First-principles data

r2SCAN gives Y3GaTe2 (Immm) a G-modulus of 35 GPa and a modulus of elasticity in tension of 89 GPa. r2SCAN+rVV10 gives K4P2O6·4H2O (Cc) a G-modulus of 14 GPa and a modulus of elasticity in tension of 38 GPa. r2SCAN predicts that LaRh$_{2}$P$_{2}$ (P4/nmm) has a G-modulus of 73 GPa and a modulus of elasticity in tension of 190 GPa. r2SCAN predicts that PbY4N3 (P63/mmc) has a G-modulus of 80 GPa and a modulus of elasticity in tension of 197 GPa. r2SCAN gives ThGeTe (I4/mmm) a G-modulus of 46 GPa and a modulus of elasticity in tension of 115 GPa. r2SCAN+rVV10 gives YBiTe$_{3}$ (R3m) a G-modulus of 20 GPa and a modulus of elasticity in tension of 48 GPa. r2SCAN+rVV10 gives cubic sodium tetraselenophosphate a G-modulus of 7 GPa and a modulus of elasticity in tension of 20 GPa. r2SCAN predicts that La$_{4}$SiO$_{2}$ (Cmcm) has a G-modulus of 41.7 GPa and a modulus of elasticity in tension of 107 GPa. r2SCAN predicts that NaAlS$_{2}$ (I$\bar{4}$2d) has a G-modulus of 14 GPa and a modulus of elasticity in tension of 38 GPa. r2SCAN gives LaMg$_{3}$Ni (P2$_{1}$/m) a G-modulus of 17 GPa and a modulus of elasticity in tension of 46 GPa. r2SCAN predicts that PbZnF$_{6}$ (R$\bar{3}$) has a G-modulus of 23 GPa and a modulus of elasticity in tension of 54 GPa. r2SCAN+rVV10 predicts that HgCdTeS (R3m) has a G-modulus of 13 GPa and a modulus of elasticity in tension of 37 GPa.